1. freestanding (001)-oriented antipolar Pbca ZrO$_{2}$ thin film with a thickness of 6 cation layers, indexed with a = 10.1 Å, b = 5.3 Å, c = 5.1 Å, no adsorbates, Al-doped in the second cation layer, 2 Al on Zr sites and 1 O vacancy per 53 Å² cell: r2SCAN on r2SCAN+rVV10 geometries (remark: not checked against measurements; includes a lasting rearrangement of the host) solution energy (taking up corundum and giving off monoclinic ZrO2) 0.508 eV per Al, change on doping in the vacuum-level step (face near the dopants minus far face) 1.10 eV
2. anatase TiO$_{2}$ (101) (bulk I41/amd, free-standing slab, 6 cation layers), 2×1 cell, bare, 1 Al_Ti + 1 H_i per 39 Å² cell, dopants in the middle layers: LDA on r2SCAN+rVV10 geometries (remark: not checked against measurements) solution energy (taking up corundum and H2O and giving off rutile TiO2) 0.009 eV per Al, magnitude of the change on doping in the vacuum-level step 0.02 eV